First-principles data

Nb2W4Mo3 (P-3m1) by r²SCAN → compression modulus 270 GPa
LaNi3B (No. 74) by r²SCAN → number of 2p electrons per boron atom in filled states 2.8, mean energy of the filled boron 2p states measured from the Fermi level -4.01 eV
La2CoPtO6 (No. 148) by HSE06 → calculated min. direct gap 3.50 eV, calculated energy gap including spin-orbit interaction 3.30 eV
La5As4S (No. 71) by r2SCAN+rVV10 → stiffness coefficient c44 31.1 GPa, stiffness coefficient c55 74.2 GPa, stiffness coefficient c66 31.9 GPa
Li2CaPuF8 (No. 82) by r²SCAN → atomic volume 12.2 Å^3/atom
Ca2Pd2Sn (No. 71) by r²SCAN → formation energy per atom -0.81 eV atom⁻¹
TiW (Fd-3m) by r²SCAN → atomic volume 16.1 Å^3/atom
Sr2FeSbO6 (Fm-3m) by r2SCAN+U shifted to the HSE06 gap → long-wavelength refractive index 2.01, electronic part of the relative permittivity (εel) 4.05, refractive index at 589 nm 2.07, Vd 22, photon energy at which the direct absorption coefficient reaches 1 μm⁻¹ 3.90 eV, calculated excess of the optical onset over the energy gap 0.44 eV
C3H9Br3P2 (No. 14) by r2SCAN+rVV10 → stiffness coefficient c44 6.2 GPa, stiffness coefficient c55 3.3 GPa, stiffness coefficient c66 2.9 GPa, stiffness coefficient c15 2.3 GPa, stiffness coefficient c25 -1.9 GPa, stiffness coefficient c35 2.1 GPa
Ba4AsPO (No. 63) by r2SCAN+rVV10 → calculated Eg 0.93 eV
LaRh2SnP (P4/nmm) by r²SCAN → interband imaginary permittivity ε″ at 3 eV 10, interband imaginary permittivity ε″ at 5 eV 7.6
WNi6Au (No. 123) by r²SCAN → formation energy per atom 0.00 eV atom⁻¹